First-principles data

r²SCAN+rVV10 run on Dy3Co6Sn5 in Immm (remark: 4f moments left out) finished: magnetization M = 0.00 μB/atom
r2SCAN meta-GGA run on La2Cd2Zn15 in R-3m finished: magnetization M = 0.00 μB/atom